Calculations on WMoS4 (space group P-6m2) with r2SCAN+rVV10 yield an in-plane (ab) electron effective mass of 0.50 mₑ and a me* along c of 4.4 mₑ.